Simulation summary

When cubic Cu3As (space group Pm-3m) is calculated with r2SCAN, the electrons per atom (filled shells, Cu 3d) is 9.7, the band centre from the Fermi level (filled shells, Cu 3d) is -3.21 eV, the electrons per atom (filled shells, As 4s) is 1.8, the band centre from the Fermi level (filled shells, As 4s) is -11.55 eV, the electrons per atom (filled shells, As 4p) is 4.1 and the band centre from the Fermi level (filled shells, As 4p) is -4.58 eV. When monoclinic Y4AsTe2S (space group P2/m) is calculated with r²SCAN+rVV10, the electrons per atom (filled shells, Y 4d) is 2.2, the electrons per atom (filled shells, As 4s) is 1.5, the band centre from the Fermi level (filled shells, As 4s) is -11.57 eV, the electrons per atom (filled shells, As 4p) is 3.9, the band centre from the Fermi level (filled shells, As 4p) is -3.49 eV and the electrons per atom (filled shells, Te 5s) is 1.6.